formula & symmetry & system & theory & result \\
\hline
HfTiGe2O8 & C2/m & on the lattice of HfSnGe2O8 & r2SCAN & average distance from each atom to its closest neighbor 1.949 Å; Ti-site bond length averaged over the 6 nearest neighbours 1.986 Å \\
Hf$_3$Au$_5$ & P4/mmm, No. 123 & lattice fixed to that of Ti$_3$Au$_5$ & r2SCAN & average distance from each atom to its closest neighbor 2.810 Å; Hf-site bond length averaged over the 10 nearest neighbours 2.844 Å \\
CuBS$_2$ & I-42d, No. 122 & [110]–[001] shear strain: +1.12% & HSE06 & average distance from each atom to its closest neighbor 2.023 Å; d$_{min}$(S–first shell) 1.933 Å; d$_{max}$ from S to its first coordination shell 1.943 Å \\
silicon carbide & P3m1, No. 156 & uniaxial [1-100] strain of +2%, laterally clamped & HSE06 & average distance from each atom to its closest neighbor 1.890 Å; d$_{min}$(C–first shell) 1.889 Å; d$_{max}$ from C to its first coordination shell 1.907 Å \\
titanium monosilicide & P4/mmm, No. 123 & lattice fixed to that of TiAl & r2SCAN & average distance from each atom to its closest neighbor 2.810 Å; Si-site bond length averaged over the 12 nearest neighbours 2.832 Å \\
tetragonal tungsten trioxide & P4/ncc, No. 130 & - & PBEsol & average distance from each atom to its closest neighbor 1.837 Å; d$_{min}$(W–first shell) 1.772 Å; d$_{max}$ from W to its first coordination shell 2.142 Å \\
Cd4Mg3ZnS2Te6 & Cm & +4.5% shear strain between [010] and [100] & r2SCAN & average distance from each atom to its closest neighbor 2.669 Å; d$_{min}$(Mg–first shell) 2.606 Å; d$_{max}$ from Mg to its first coordination shell 2.826 Å \\
Mn$_2$Pt$_3$Pd$_3$ & P1, No. 1 & lattice fixed to that of Mn$_2$Pt$_3$Ni$_3$ & PBEsol & average distance from each atom to its closest neighbor 2.502 Å; Pd-site bond length averaged over the 12 nearest neighbours 2.622 Å \\
In$_2$BiSe & R-3m, No. 166 & lattice fixed to that of In$_2$BiTe & r2SCAN & average distance from each atom to its closest neighbor 3.097 Å; Se-site bond length averaged over the 6 nearest neighbours 3.072 Å \\
Ti$_3$VS$_6$Se$_2$ & P3m1, No. 156 & lattice fixed to that of W$_3$VS$_6$Se$_2$ & rVV10 & average distance from each atom to its closest neighbor 2.432 Å; Ti-site bond length averaged over the 6 nearest neighbours 2.449 Å \\
AuCuBi$_2$O$_2$S$_2$ & P-4m2, No. 115 & lattice fixed to that of AgCuBi$_2$O$_2$S$_2$ & r2SCAN+D3(BJ) & average distance from each atom to its closest neighbor 2.439 Å; Au-site bond length averaged over the 8 nearest neighbours 2.653 Å \\
HfTa4Mo & Amm2 & on the lattice of Ta4NbMo & r2SCAN & average distance from each atom to its closest neighbor 2.768 Å; Hf-site bond length averaged over the 8 nearest neighbours 2.860 Å \\
Ti$_3$Nb$_2$Ru$_3$ & Cmmm, No. 65 & [010]–[100] shear strain: +1.5% & r2SCAN & average distance from each atom to its closest neighbor 2.668 Å; d$_{min}$(Ru–first shell) 2.665 Å; d$_{max}$ from Ru to its first coordination shell 2.744 Å \\
LaNiRhSn$_2$ & P4/nmm, No. 129 & (001) biaxial strain, ε$_∥$ = -4.5%, ε$_⊥$ = 0 & r2SCAN & average distance from each atom to its closest neighbor 2.649 Å; d$_{min}$(Sn–first shell) 2.452 Å; d$_{max}$ from Sn to its first coordination shell 2.574 Å \\
Pd2Co3Pt2Ni & I-4m2 & +1.5% biaxial strain in the (100) plane, other dimensions held & r2SCAN & average distance from each atom to its closest neighbor 2.649 Å; d$_{min}$(Ni–first shell) 2.640 Å; d$_{max}$ from Ni to its first coordination shell 2.715 Å \\
MnFe$_2$Al$_3$ & Cmmm, No. 65 & lattice fixed to that of MnFe$_2$Ga$_3$ & PBEsol & average distance from each atom to its closest neighbor 2.585 Å; Al-site bond length averaged over the 12 nearest neighbours 2.611 Å \\
Co$_4$NiAl$_3$ & P4mm, No. 99 & [001]–[100] shear strain: +3.38% & PBEsol & average distance from each atom to its closest neighbor 2.372 Å; d$_{min}$(Ni–first shell) 2.349 Å; d$_{max}$ from Ni to its first coordination shell 2.548 Å \\
CoPdGe2Si2 & R-3m & on the lattice of RuPdGe2Si2 & r2SCAN & average distance from each atom to its closest neighbor 2.453 Å; Co-site bond length averaged over the 8 nearest neighbours 2.465 Å \\
YbNi$_2$Ge$_2$ & I4/mmm, No. 139 & uniaxial [001] strain of +3%, laterally clamped & r2SCAN & average distance from each atom to its closest neighbor 2.502 Å; d$_{min}$(Ni–first shell) 2.345 Å; d$_{max}$ from Ni to its first coordination shell 2.345 Å \\
Rb$_2$AuRhF$_6$ & Fm-3m, No. 225 & lattice fixed to that of Rb$_2$AgRhF$_6$ & HSE06 & average distance from each atom to its closest neighbor 2.249 Å; Au-site bond length averaged over the 6 nearest neighbours 2.408 Å \\
ZrSi$_3$C$_4$ & Amm2, No. 38 & lattice fixed to that of TiSi$_3$C$_4$ & r2SCAN & average distance from each atom to its closest neighbor 1.880 Å; Zr-site bond length averaged over the 4 nearest neighbours 2.068 Å \\
Ge$_2$BiNbO$_6$ & R3, No. 146 & lattice fixed to that of Sn$_2$BiNbO$_6$ & r2SCAN+rVV10 & average distance from each atom to its closest neighbor 2.040 Å; Ge-site bond length averaged over the 3 nearest neighbours 2.002 Å \\
Hg$_4$GeSTe$_4$ & I4mm, No. 107 & lattice fixed to that of Pb$_4$GeSTe$_4$ & PBEsol & average distance from each atom to its closest neighbor 2.734 Å; Hg-site bond length averaged over the 6 nearest neighbours 3.125 Å \\
PtCuSn$_6$ & R-3, No. 148 & lattice fixed to that of PtAgSn$_6$ & PBEsol & average distance from each atom to its closest neighbor 2.688 Å; Cu-site bond length averaged over the 6 nearest neighbours 2.687 Å \\